DFT results

Within MACE-MPA-0 (machine-learned potential), Mg3Sc4Al [P4/mmm] is found to have a single-crystal elastic constant C44 of 59.25 GPa, a Hill-averaged Poisson ratio of 0.260, a longitudinal sound velocity vl (polycrystalline) of 6.169 km/s, a transverse wave speed cT in a polycrystalline solid of 3.511 km/s and a Debye temperature derived from elastic moduli of 413.6 K.